DFT-r2SCAN gives a phosphorus-on-indium antisite defect adjacent to beryllium replacing indium in zincblende InP (space group F-43m, #216) (charge -1, Cs symmetry, local vibrational mode: the 7th highest of 13 found about its light atoms, mostly of atoms other than the defect's Be and P, in a phonon gap) (remark: its lab check passed, but had no case like this; further local modes may be missing; the cell may be too small) a harmonic wavenumber of 265 cm-1.
optB88-vdW//rev-vdW-DF2 predicts that the reaction Ti(CH3)2Cp2* → Ti(CH3)Cp2* + CH3* on Si-terminated C54-TiSi2(111) precovered with 8.8 Cl per nm² (surface cell area 1.82 nm²) (remark: the same calculation in rev-vdW-DF2 missed its lab check on clean surfaces' barriers; the barrier may be far too high, as the path may not begin at the reactant's lowest pose; the surface itself rearranges; counts from the reactant's rearranged layer; the top may be too high, as its layer is in a higher form than the reactant's; may include a further rebuilding of the surface; any barrier to entering the layer is left out; no saddle, and the path may rise further) has an energy of the proposed path's top relative to the gas-phase reactant of -0.15 eV.
optB88-vdW on rev-vdW-DF2 geometries predicts that an ordered monolayer of the carboxylic acid C7HF5O2 (R-COOH → RCOO* + ½ H2, R = pentafluorophenyl) on clean Co(0001) (packing density 3.81 molecules/nm², 2 per supercell) (remark: not checked against measurements) has a reaction energy per molecule (from the uncoated surface and the gas, negative if favourable) of -1.80 eV.
r2SCAN+rVV10 gives the reaction Ta-N + HCl → Ta-Cl + H-N of one molecule with one Ta-N bond in amorphous Ta3N5 (at one 2.04 Å bond picked as typical, with the attacked Ta bonded to 5 N, and the leaving N to 4 Ta at angles of 97°, 98° and 140° to the bond, in the product) (remark: a learned potential made the glass; other bonds change too; the molecule splits at another bond first; the attacked bond doesn't fully break) a Bader charge of the attacked Ta of 2.56 e, a Bader charge of the leaving N of -1.60 e, a Bader charge of the molecule's Cl of -0.64 e and a Bader charge of the transferred H of 0.47 e.
r2SCAN+rVV10//rev-vdW-DF2 gives the reaction Rh(hfac)(CO)2(g) + 10/3 O3(g) + 5/2 H2(g) → Rh(s) + 7 CO2(g) + 6 HF(g) (hfac: hexafluoroacetylacetonate) (remark: this method missed its lab check, putting depositions too far uphill) an electronic reaction energy of -30.00 eV, a reaction free energy with each gas at 1 bar (200 °C) of -33.91 eV, a reaction free energy with each gas at 1 bar (300 °C) of -34.79 eV and a reaction free energy with each gas at 1 bar (400 °C) of -35.66 eV.
DD-r2SCAN predicts that a carbon-on-silicon antisite defect adjacent to aluminum replacing silicon in 4H-SiC (most stable configuration of each charge state) (remark: not checked against measurements) has a lowest principal value of the elastic dipole (positive if it expands the crystal) (charge 0) of -12.3 eV, a middle principal value of the elastic dipole (positive if it expands the crystal) (charge 0) of -8.1 eV and a highest principal value of the elastic dipole (positive if it expands the crystal) (charge 0) of -6.2 eV.
r2SCAN on HSE06 geometries predicts that nickel replacing tin in rutile SnO2 (space group P42/mnm, #136) (charge +1, spin 1/2, about C2v symmetry, nucleus: O with 1 Ni at 1.91 Å and 2 Sn at 2.09 to 2.11 Å, 2.66 Å from the atom with the most spin, mean of 4 alike) has a quadrupole coupling eQVzz/h of ¹⁷O of 8.15 MHz and a net spin on the atom (in its Voronoi cell) of 0.040 electrons.
r2SCAN+rVV10 on rev-vdW-DF2 geometries gives an ordered monolayer of the thiol C6HF5S (R-SH → RS* + ½ H2, R = pentafluorophenyl) on clean Ag(111) (packing density 2.78 molecules/nm², 1 per supercell) (remark: this kind of calculation missed its lab check; without the metal adatoms that real thiolates bind; such changes were mostly too negative) a change in work function on coating of 0.76 eV.